Q: What does r²SCAN+D3(BJ) give for a two-dimensional crystal of Re2SSeTe2 (P-1) (2 layers)?
A: The cleavage energy is 0.44 J/m².

Q: What does PET-OMAD-S (machine-learned potential) give for CuZn3Ga (Cmcm)?
A: The energy of formation is -0.04 eV per atom.

Q: What does SCAN give for Zr5BN4 (I4/m)?
A: The density of states within about 0.4 eV of the Fermi level is 0.270 states/eV per atom.

Q: What does DFT-HSE06 give for the (0001) facet of V2Ru (P-3m1) (13.3 Å film)?
A: The calculated band gap is 0.00 eV.

Task: estimate the EAM (force field) result for the (100) facet of Co2Pt5Ni3 (C2/m) (8.1 Å film).
Answer: surface energy 2.72 J/m²

Task: estimate the DFT-HSE06 result for Ba2Zn4AlSn3 (P-4m2).
Answer: volume 24.9 Å³ per atom

Task: estimate the DFT-r2SCAN result for a neutral W interstitial in YW4O12 (I4/mmm) (34-atom cell).
Answer: largest shift of a host atom 0.580 Å

Q: What does DFT-PBEsol give for the (001) facet of SrZnGa2 (Cmcm) (6.7 Å film)?
A: The work function is 2.62 eV.

Task: estimate the DFT-HSE06 result for a (111)-oriented film of Mn3Sb (about 9 Å thick, with Fe for the outermost Mn) (remark: doubtful).
Answer: work function 4.24 eV

Q: What does rev-vdW-DF2 give for the (111) surface of MoZn3 (Pm-3m) (11.0 Å film) (remark: doubtful: it includes the strain energy of another functional's geometry)?
A: The surface energy is 1.98 J/m².

Task: estimate the PET-OMat-S (machine-learned potential) result for Mg-site Al (Al_Mg) in MgHg2Zn2Te5 (I-4m2) (1 in 5).
Answer: substitution energy 0.99 eV

Q: What does DFT-r2SCAN give for Al substituting for V (4-fold site) in Sc2VO5 (I-4) (1 in 5)?
A: The net spin moment of the cell is 3 μB and the largest spin moment on one atom is 0.637 μB.

Task: estimate the DFT-PBEsol result for Cs2NiPo2 (Immm) (remark: without LO-TO splitting).
Answer: top optical phonon 218 cm⁻¹

Task: estimate the DFT-PBEsol result for Nb5TaGe4 (P4/m).
Answer: energy of formation -0.48 eV per atom

Task: estimate the GAM result for the (110) facet of Ru2Rh2NiAl5 (P4mm) (4.2 Å film) (remark: doubtful: it includes the strain energy of another functional's geometry).
Answer: surface energy 2.59 J/m²

Task: estimate the DFT-HSE06 result for the (100) facet of barium yttrium tantalate (I4/m) (8.9 Å film).
Answer: electron affinity 1.65 eV

Q: What does DFT-HSE06 give for the (100) facet of BaPtPdIn2 (P4/nmm) (4.7 Å film)?
A: The work function is 2.82 eV.

Task: estimate the DFT-r2SCAN result for the (110) facet of Sr5AgZn4 (P4/mmm) (8.1 Å film).
Answer: work function 2.71 eV

Q: What does DFT-HSE06 give for a neutral As antisite on the Be site (As_Be) in SrBeAsH (P4/nmm) (32-atom cell) (remark: doubtful)?
A: The net spin moment of the cell is 0.000 μB and the largest spin moment on one atom is 0.000 μB.

Q: What does DFT-r2SCAN give for a neutral Ni-on-Mn antisite in Sm2MnNiO6 (P21/c) (40-atom cell, from the pure elements) (remark: doubtful: it includes the strain energy of another functional's geometry)?
A: The defect formation energy is 3.40 eV.

Q: What does MS-B86bl give for Ti6Ir7Al16 (Fm-3m) (remark: doubtful)?
A: The density of states within about 0.4 eV of the Fermi level is 0.518 states/eV per atom.

Q: What does DFT-HSE06 give for MgSnGe2O6 (C2/c)?
A: The lattice constant a is 10.84 Å, the lattice constant b is 10.09 Å, the lattice constant c is 5.656 Å, the density is 4.373 g/cm³, the mean distance to the nearest neighbour is 1.794 Å and the β of the conventional cell is 109.3 °.

Task: estimate the DFT-r2SCAN result for Sr3Al2Sn4 (C2/m).
Answer: calculated band gap 0.00 eV

Q: What does PET-OMat-S (machine-learned potential) give for In2Ga3As3Sb2 (Cm)?
A: The lowest optical phonon at the zone centre (negative if imaginary) is 40.80 cm⁻¹.